| crystal | system | theory | remark | result |
|---|---|---|---|---|
| a-InGaZnO₄ at a low density of 4.75 g/cm³ | In atom (bonded to 5 O; 2.78 Å from the defect) at interstitial H (charge -1; as a hydroxyl; nearest metals Zn at 2.3 Å, In at 2.6 Å, In at 2.7 Å, In at 2.8 Å and Ga at 2.9 Å) | r²SCAN | such values missed their lab check, which had only other elements; a learned potential made the glass; metals trap two of the electrons, and in HSE06 such forms are almost never as stable as charge +1; includes a lasting rearrangement of the glass; the sign means little, as η is near 1 | ¹¹⁵In NQCC (C_Q) -84 MHz; quadrupole asymmetry parameter η 0.90 |
| a-In₂O₃ | In atom (bonded to 6 O; 2.83 Å from the defect) at interstitial H (charge +1; as a hydroxyl; nearest metals In at 2.7 Å, In at 2.7 Å, In at 2.8 Å, In at 3.1 Å and In at 3.3 Å) | LAK on r2SCAN geometries | such values missed their lab check, which had only other elements; a learned potential made the glass; includes a lasting rearrangement of the glass; the sign means little, as η is near 1 | ¹¹⁵In NQCC (C_Q) 119 MHz |